Calculated properties

Within r2SCAN+rVV10, CdIn₂GeAs₄ in I4̄, No. 82 is found to have a volume per atom of 27 Å³/atom.